monoclinic Co2Ni3Cu (Cm, monoclinic) was studied in EAM (force field), where its volume equals 11.2 Å³/atom.
The (010) surface plane of monoclinic CdHgZnS3 (Cm, monoclinic) (6.1 Å thick film) was studied in HSE06@PBE, where its electron affinity χ equals 4.07 eV.
cubic Sr2TiNbO6 (Fm-3m, cubic) was studied in r2SCAN meta-GGA, where its calculated bandgap energy equals 0.00 eV.
An ultrathin sheet of monoclinic ordered InSe0.75S0.25 (Pm, monoclinic) (2-layer slab) was studied in r2SCAN+D3(BJ), where its electron band mass equals 0.19 m₀.